HSE gives an O vacancy with 2 La in place of 2 Hf beside it near the interface of monoclinic HfO2(001) on amorphous SiO2 (0.7 Å into the monoclinic HfO2 from interface 1) (remark: one site in one model; a metastable level; this method missed its lab check) a thermodynamic transition level ε(+2/+1) referenced to the valence band maximum of monoclinic HfO2 of 0.81 eV and a thermodynamic transition level ε(+1/0) referenced to the valence band maximum of monoclinic HfO2 of 0.25 eV.